Computed values

Within binary-encounter-Bethe (BEB) theory on Hartree-Fock orbitals with an ωB97M-V threshold, gaseous HfBr2 (name: hafnium dibromide) (remark: not checked against measurements; Hartree-Fock's electronic state may differ from DFT's; spin-contaminated) is found to have a total electron impact ionisation cross-section at 10 eV of 0.489 Å², a total electron impact ionisation cross-section at 12 eV of 1.13 Å², a total electron impact ionisation cross-section at 15 eV of 3.60 Å², a total electron impact ionisation cross-section at 20 eV of 6.99 Å², a total electron impact ionisation cross-section at 30 eV of 10.6 Å² and a total electron impact ionisation cross-section at 50 eV of 12.7 Å². gaseous CdI2 (name: cadmium diiodide) was studied in binary-encounter-Bethe (BEB) theory on Hartree-Fock orbitals with an ωB97M-V threshold (remark: not checked against measurements), where its total electron impact ionisation cross-section at 10 eV equals 0.182 Å², its total electron impact ionisation cross-section at 12 eV equals 1.75 Å², its total electron impact ionisation cross-section at 15 eV equals 4.67 Å², its total electron impact ionisation cross-section at 20 eV equals 8.16 Å², its total electron impact ionisation cross-section at 30 eV equals 12.0 Å² and its total electron impact ionisation cross-section at 50 eV equals 14.3 Å². Within binary-encounter-Bethe (BEB) theory on Hartree-Fock orbitals with an ωB97M-V threshold, gaseous Ge(CF3) (name: (trifluoromethyl)germanium) (remark: not checked against measurements) is found to have a total electron impact ionisation cross-section at 10 eV of 0.313 Å², a total electron impact ionisation cross-section at 12 eV of 0.717 Å², a total electron impact ionisation cross-section at 15 eV of 1.37 Å², a total electron impact ionisation cross-section at 20 eV of 2.38 Å², a total electron impact ionisation cross-section at 30 eV of 4.51 Å² and a total electron impact ionisation cross-section at 50 eV of 6.58 Å². Within binary-encounter-Bethe (BEB) theory on Hartree-Fock orbitals with an ωB97M-V threshold, gaseous NbOF (name: fluorooxoniobium) (remark: not checked against measurements; Hartree-Fock's electronic state may differ from DFT's) is found to have a total electron impact ionisation cross-section at 10 eV of 0.263 Å², a total electron impact ionisation cross-section at 12 eV of 0.570 Å², a total electron impact ionisation cross-section at 15 eV of 1.15 Å², a total electron impact ionisation cross-section at 20 eV of 2.45 Å², a total electron impact ionisation cross-section at 30 eV of 4.37 Å² and a total electron impact ionisation cross-section at 50 eV of 6.02 Å². gaseous SiH(OEt) (name: ethoxohydridosilicon) was studied in binary-encounter-Bethe (BEB) theory on Hartree-Fock orbitals with an ωB97M-V threshold (remark: not checked against measurements), where its total electron impact ionisation cross-section at 10 eV equals 0.298 Å², its total electron impact ionisation cross-section at 12 eV equals 0.818 Å², its total electron impact ionisation cross-section at 15 eV equals 1.79 Å², its total electron impact ionisation cross-section at 20 eV equals 3.99 Å², its total electron impact ionisation cross-section at 30 eV equals 7.27 Å² and its total electron impact ionisation cross-section at 50 eV equals 9.88 Å². Within binary-encounter-Bethe (BEB) theory on Hartree-Fock orbitals with an ωB97M-V threshold, gaseous AgCl(C2H4) (name: chloro(ethylene)silver) (remark: not checked against measurements; Hartree-Fock's electronic state may differ from DFT's) is found to have a total electron impact ionisation cross-section at 10 eV of 0.166 Å², a total electron impact ionisation cross-section at 12 eV of 1.05 Å², a total electron impact ionisation cross-section at 15 eV of 2.56 Å², a total electron impact ionisation cross-section at 20 eV of 5.33 Å², a total electron impact ionisation cross-section at 30 eV of 9.31 Å² and a total electron impact ionisation cross-section at 50 eV of 12.6 Å². Within binary-encounter-Bethe (BEB) theory on Hartree-Fock orbitals with an ωB97M-V threshold, gaseous B(OH) (name: hydroxoboron) (remark: not checked against measurements) is found to have a total electron impact ionisation cross-section at 10 eV of 0.00348 Å², a total electron impact ionisation cross-section at 12 eV of 0.310 Å², a total electron impact ionisation cross-section at 15 eV of 0.735 Å², a total electron impact ionisation cross-section at 20 eV of 1.42 Å², a total electron impact ionisation cross-section at 30 eV of 2.50 Å² and a total electron impact ionisation cross-section at 50 eV of 3.39 Å². gaseous NiS (name: nickel monosulfide) was studied in binary-encounter-Bethe (BEB) theory on Hartree-Fock orbitals with an ωB97M-V threshold (remark: not checked against measurements; Hartree-Fock's electronic state may differ from DFT's), where its total electron impact ionisation cross-section at 10 eV equals 0.198 Å², its total electron impact ionisation cross-section at 12 eV equals 0.729 Å², its total electron impact ionisation cross-section at 15 eV equals 1.88 Å², its total electron impact ionisation cross-section at 20 eV equals 3.35 Å², its total electron impact ionisation cross-section at 30 eV equals 5.15 Å² and its total electron impact ionisation cross-section at 50 eV equals 6.40 Å². gaseous InMe2(OMe) (name: methoxodimethylindium) was studied in binary-encounter-Bethe (BEB) theory on Hartree-Fock orbitals with an ωB97M-V threshold (remark: not checked against measurements), where its total electron impact ionisation cross-section at 10 eV equals 0.140 Å², its total electron impact ionisation cross-section at 12 eV equals 0.672 Å², its total electron impact ionisation cross-section at 15 eV equals 1.80 Å², its total electron impact ionisation cross-section at 20 eV equals 4.92 Å², its total electron impact ionisation cross-section at 30 eV equals 9.33 Å² and its total electron impact ionisation cross-section at 50 eV equals 13.4 Å². Within binary-encounter-Bethe (BEB) theory on Hartree-Fock orbitals with an ωB97M-V threshold, gaseous GaClBr (name: bromochlorogallium) (remark: not checked against measurements) is found to have a total electron impact ionisation cross-section at 10 eV of 0.0894 Å², a total electron impact ionisation cross-section at 12 eV of 0.368 Å², a total electron impact ionisation cross-section at 15 eV of 1.84 Å², a total electron impact ionisation cross-section at 20 eV of 4.42 Å², a total electron impact ionisation cross-section at 30 eV of 7.43 Å² and a total electron impact ionisation cross-section at 50 eV of 9.62 Å². Within binary-encounter-Bethe (BEB) theory on Hartree-Fock orbitals with an ωB97M-V threshold, gaseous CH2(SiMe3)2 (name: bis(trimethylsilyl)methane) (remark: not checked against measurements) is found to have a total electron impact ionisation cross-section at 10 eV of 0.0544 Å², a total electron impact ionisation cross-section at 12 eV of 0.558 Å², a total electron impact ionisation cross-section at 15 eV of 2.65 Å², a total electron impact ionisation cross-section at 20 eV of 9.03 Å², a total electron impact ionisation cross-section at 30 eV of 18.0 Å² and a total electron impact ionisation cross-section at 50 eV of 25.1 Å². gaseous SiCpCl (name: chloro(cyclopentadienyl)silicon) was studied in binary-encounter-Bethe (BEB) theory on Hartree-Fock orbitals with an ωB97M-V threshold (remark: not checked against measurements), where its total electron impact ionisation cross-section at 10 eV equals 0.345 Å², its total electron impact ionisation cross-section at 12 eV equals 1.47 Å², its total electron impact ionisation cross-section at 15 eV equals 3.44 Å², its total electron impact ionisation cross-section at 20 eV equals 7.14 Å², its total electron impact ionisation cross-section at 30 eV equals 12.4 Å² and its total electron impact ionisation cross-section at 50 eV equals 16.5 Å². gaseous SnCl(NMe2) (name: chloro(dimethylamido)tin) was studied in binary-encounter-Bethe (BEB) theory on Hartree-Fock orbitals with an ωB97M-V threshold (remark: not checked against measurements), where its total electron impact ionisation cross-section at 10 eV equals 0.719 Å², its total electron impact ionisation cross-section at 12 eV equals 1.61 Å², its total electron impact ionisation cross-section at 15 eV equals 3.53 Å², its total electron impact ionisation cross-section at 20 eV equals 7.04 Å², its total electron impact ionisation cross-section at 30 eV equals 11.7 Å² and its total electron impact ionisation cross-section at 50 eV equals 15.2 Å². Within binary-encounter-Bethe (BEB) theory on Hartree-Fock orbitals with an ωB97M-V threshold, gaseous Sc(SiMe3)Cl2 (name: dichloro(trimethylsilyl)scandium) (remark: not checked against measurements; Hartree-Fock's electronic state may differ from DFT's) is found to have a total electron impact ionisation cross-section at 10 eV of 0.431 Å², a total electron impact ionisation cross-section at 12 eV of 0.972 Å², a total electron impact ionisation cross-section at 15 eV of 3.22 Å², a total electron impact ionisation cross-section at 20 eV of 8.68 Å², a total electron impact ionisation cross-section at 30 eV of 15.7 Å² and a total electron impact ionisation cross-section at 50 eV of 21.0 Å². Within binary-encounter-Bethe (BEB) theory on Hartree-Fock orbitals with an ωB97M-V threshold, gaseous NO (name: nitric oxide) (remark: not checked against measurements) is found to have a total electron impact ionisation cross-section at 10 eV of 0.00532 Å², a total electron impact ionisation cross-section at 12 eV of 0.0871 Å², a total electron impact ionisation cross-section at 15 eV of 0.205 Å², a total electron impact ionisation cross-section at 20 eV of 0.487 Å², a total electron impact ionisation cross-section at 30 eV of 1.30 Å² and a total electron impact ionisation cross-section at 50 eV of 2.22 Å². gaseous SiH3(SiMe3) (name: (trimethylsilyl)silane) was studied in binary-encounter-Bethe (BEB) theory on Hartree-Fock orbitals with an ωB97M-V threshold (remark: not checked against measurements), where its total electron impact ionisation cross-section at 10 eV equals 0.0927 Å², its total electron impact ionisation cross-section at 12 eV equals 0.537 Å², its total electron impact ionisation cross-section at 15 eV equals 2.13 Å², its total electron impact ionisation cross-section at 20 eV equals 6.18 Å², its total electron impact ionisation cross-section at 30 eV equals 11.8 Å² and its total electron impact ionisation cross-section at 50 eV equals 15.9 Å². gaseous SnHF2 (name: difluorohydridotin) was studied in binary-encounter-Bethe (BEB) theory on Hartree-Fock orbitals with an ωB97M-V threshold (remark: not checked against measurements), where its total electron impact ionisation cross-section at 10 eV equals 0.000148 Å², its total electron impact ionisation cross-section at 12 eV equals 0.169 Å², its total electron impact ionisation cross-section at 15 eV equals 0.438 Å², its total electron impact ionisation cross-section at 20 eV equals 1.34 Å², its total electron impact ionisation cross-section at 30 eV equals 3.13 Å² and its total electron impact ionisation cross-section at 50 eV equals 4.76 Å². gaseous CBrI3 (name: bromotriiodomethane) was studied in binary-encounter-Bethe (BEB) theory on Hartree-Fock orbitals with an ωB97M-V threshold (remark: not checked against measurements), where its total electron impact ionisation cross-section at 10 eV equals 0.205 Å², its total electron impact ionisation cross-section at 12 eV equals 2.02 Å², its total electron impact ionisation cross-section at 15 eV equals 5.72 Å², its total electron impact ionisation cross-section at 20 eV equals 11.1 Å², its total electron impact ionisation cross-section at 30 eV equals 17.0 Å² and its total electron impact ionisation cross-section at 50 eV equals 20.6 Å². gaseous InMe2(SH) (name: dimethyl(sulfanyl)indium) was studied in binary-encounter-Bethe (BEB) theory on Hartree-Fock orbitals with an ωB97M-V threshold (remark: not checked against measurements), where its total electron impact ionisation cross-section at 10 eV equals 0.166 Å², its total electron impact ionisation cross-section at 12 eV equals 1.11 Å², its total electron impact ionisation cross-section at 15 eV equals 2.63 Å², its total electron impact ionisation cross-section at 20 eV equals 5.98 Å², its total electron impact ionisation cross-section at 30 eV equals 10.2 Å² and its total electron impact ionisation cross-section at 50 eV equals 13.5 Å². gaseous MoO2(acac)2 (name: bis(acetylacetonato)dioxomolybdenum) was studied in binary-encounter-Bethe (BEB) theory on Hartree-Fock orbitals with an ωB97M-V threshold (remark: not checked against measurements; Hartree-Fock's electronic state may differ from DFT's), where its total electron impact ionisation cross-section at 10 eV equals 0.224 Å², its total electron impact ionisation cross-section at 12 eV equals 0.818 Å², its total electron impact ionisation cross-section at 15 eV equals 2.53 Å², its total electron impact ionisation cross-section at 20 eV equals 8.34 Å², its total electron impact ionisation cross-section at 30 eV equals 18.7 Å² and its total electron impact ionisation cross-section at 50 eV equals 28.7 Å². Within binary-encounter-Bethe (BEB) theory on Hartree-Fock orbitals with an ωB97M-V threshold, gaseous TiH2Cl (name: chlorodihydridotitanium) (remark: not checked against measurements; Hartree-Fock's electronic state may differ from DFT's) is found to have a total electron impact ionisation cross-section at 10 eV of 0.156 Å², a total electron impact ionisation cross-section at 12 eV of 0.524 Å², a total electron impact ionisation cross-section at 15 eV of 1.69 Å², a total electron impact ionisation cross-section at 20 eV of 3.77 Å², a total electron impact ionisation cross-section at 30 eV of 6.16 Å² and a total electron impact ionisation cross-section at 50 eV of 7.77 Å². gaseous SbCl2(NMe2) (name: dichloro(dimethylamido)antimony) was studied in binary-encounter-Bethe (BEB) theory on Hartree-Fock orbitals with an ωB97M-V threshold (remark: not checked against measurements), where its total electron impact ionisation cross-section at 10 eV equals 0.194 Å², its total electron impact ionisation cross-section at 12 eV equals 0.726 Å², its total electron impact ionisation cross-section at 15 eV equals 2.58 Å², its total electron impact ionisation cross-section at 20 eV equals 6.63 Å², its total electron impact ionisation cross-section at 30 eV equals 12.3 Å² and its total electron impact ionisation cross-section at 50 eV equals 16.9 Å². Within binary-encounter-Bethe (BEB) theory on Hartree-Fock orbitals with an ωB97M-V threshold, gaseous IrCl(PF3) (name: chloro(trifluorophosphine)iridium) (remark: not checked against measurements; its ionization threshold is unsure; Hartree-Fock's electronic state may differ from DFT's) is found to have a total electron impact ionisation cross-section at 10 eV of 0.0281 Å², a total electron impact ionisation cross-section at 12 eV of 0.439 Å², a total electron impact ionisation cross-section at 15 eV of 1.77 Å², a total electron impact ionisation cross-section at 20 eV of 4.17 Å², a total electron impact ionisation cross-section at 30 eV of 8.15 Å² and a total electron impact ionisation cross-section at 50 eV of 11.9 Å². gaseous HfEtCl3 (name: trichloro(ethyl)hafnium) was studied in binary-encounter-Bethe (BEB) theory on Hartree-Fock orbitals with an ωB97M-V threshold (remark: not checked against measurements; Hartree-Fock's electronic state may differ from DFT's), where its total electron impact ionisation cross-section at 10 eV equals 0.00452 Å², its total electron impact ionisation cross-section at 12 eV equals 0.272 Å², its total electron impact ionisation cross-section at 15 eV equals 1.74 Å², its total electron impact ionisation cross-section at 20 eV equals 6.23 Å², its total electron impact ionisation cross-section at 30 eV equals 12.2 Å² and its total electron impact ionisation cross-section at 50 eV equals 17.0 Å².